First-principles data

PBEsol run on MoReS2Te2 (Imm2), +1.2% biaxial strain in the (001) plane finished: density of states within about 0.4 eV of the Fermi level = 0.433 states/eV per atom, energy relative to the unstrained cell = 1.790 meV/atom, mean in-plane stress, positive in tension = 0.912 GPa
optB86b-vdW run on V6CN5 (P2/m), -1% biaxial strain in the (001) plane finished: density of states within about 0.4 eV of the Fermi level = 0.787 states/eV per atom
PBE run on LaYRh6Sn4 (P6/mmm) (remark: doubtful) finished: density of states within about 0.4 eV of the Fermi level = 0.379 states/eV per atom
LDA run on dicobalt phosphide (Pnma) (remark: doubtful) finished: density of states within about 0.4 eV of the Fermi level = 0.907 states/eV per atom
r²SCAN run on TaW3S7Se (P3m1) finished: density of states within about 0.4 eV of the Fermi level = 0.170 states/eV per atom
PBEsol run on Sn3Si7C2 (P3m1), at 4 GPa finished: density of states within about 0.4 eV of the Fermi level = 0.234 states/eV per atom
PBEsol run on Ta3V7Ge6 (P-62m) finished: density of states within about 0.4 eV of the Fermi level = 0.729 states/eV per atom
PBE run on W3VS7Se (P3m1), -2% biaxial strain in the (0001) plane finished: density of states within about 0.4 eV of the Fermi level = 0.180 states/eV per atom, spin polarisation near the Fermi level = -21.72 %, largest spin moment on one atom = 0.918 μB
r²SCAN run on WTa5Cr2N8 (C2/m), spins ferromagnetic finished: density of states within about 0.4 eV of the Fermi level = 0.297 states/eV per atom, spin polarisation near the Fermi level = 1.92 %, largest spin moment on one atom = 1.883 μB
PBEsol run on HfZr5N6 (P2/m) finished: density of states within about 0.4 eV of the Fermi level = 0.315 states/eV per atom, shear modulus (Hill average) = 159.9 GPa, Young's modulus (Hill average) = 400.9 GPa
SCAN run on NaNb4O5F (P4/mmm), -2% biaxial strain in the (001) plane finished: density of states within about 0.4 eV of the Fermi level = 0.199 states/eV per atom
PBE run on Cu5ZnO6 (Amm2) finished: density of states within about 0.4 eV of the Fermi level = 0.557 states/eV per atom
revPBE run on V3Ga2N (P4_132) finished: density of states within about 0.4 eV of the Fermi level = 0.621 states/eV per atom
optB88-vdW+U run on Ni3O4 spinel (remark: doubtful: the average over energy may be far from the value at the Fermi level itself, and can even change the other way) finished: density of states within about 0.4 eV of the Fermi level = 0.544 states/eV per atom
PBEsol run on Ti3Ta3C4Si2 (P3m1), +1.5% biaxial strain in the (10-10) plane finished: density of states within about 0.4 eV of the Fermi level = 0.383 states/eV per atom, energy relative to the unstrained cell = 6.748 meV/atom, mean in-plane stress, positive in tension = 5.636 GPa
r²SCAN run on Cu2Ga2HfSnO8 (Imm2) finished: density of states within about 0.4 eV of the Fermi level = 0.228 states/eV per atom, spin polarisation near the Fermi level = -65.60 %, largest spin moment on one atom = 0.195 μB